Computed values

ωB97M-V//ωB97X-D3(BJ) run on gaseous FeI2(CO)3⁺, doublet, rearranged, cation of: tricarbonyldiiodoiron (remark: a ground state's spin is unsure; spin-contaminated; lacks the spin-orbit correction) finished: electronic energy of the sextet relative to the doublet = 0.01 eV
PBE0-D3(BJ)//ωB97X-D3(BJ) run on gaseous MnBr(CO)5⁺, doublet, cation of: bromopentacarbonylmanganese (remark: a ground state's spin is unsure) finished: electronic energy of the sextet relative to the doublet = 0.52 eV
B2GP-PLYP-D3(BJ)//ωB97X-D3(BJ) run on gaseous PdO2⁺, doublet, cation of: palladium dioxide finished: electronic energy of the sextet relative to the doublet = 0.28 eV
PBE0-D3(BJ)//ωB97X-D3(BJ) run on gaseous MnCp2, name: bis(cyclopentadienyl)manganese (remark: a ground state's spin is unsure) finished: electronic energy of the sextet relative to the doublet = -0.29 eV
B2GP-PLYP-D3(BJ)//ωB97X-D3(BJ) run on gaseous Mo(MeCp)(CO), name: carbonyl(methylcyclopentadienyl)molybdenum (remark: a ground state's spin is unsure; spin-contaminated) finished: electronic energy of the sextet relative to the doublet = 0.40 eV, electronic spin-state splitting E_quartet − E_doublet = 0.47 eV
PBE0-D3(BJ)//ωB97X-D3(BJ) run on gaseous Mo(EtCp)(CO), name: carbonyl(ethylcyclopentadienyl)molybdenum finished: electronic energy of the sextet relative to the doublet = 0.10 eV, electronic spin-state splitting E_quartet − E_doublet = 0.29 eV
PBE0-D3(BJ)//ωB97X-D3(BJ) run on gaseous Mn(EtCp)2, name: bis(ethylcyclopentadienyl)manganese (remark: a ground state's spin is unsure) finished: electronic energy of the sextet relative to the doublet = -0.19 eV
B2GP-PLYP-D3(BJ)//ωB97X-D3(BJ) run on gaseous WCp(NO)⁺, doublet, cation of: (cyclopentadienyl)(nitrosyl)tungsten finished: electronic energy of the sextet relative to the doublet = 0.37 eV, electronic spin-state splitting E_quartet − E_doublet = 0.53 eV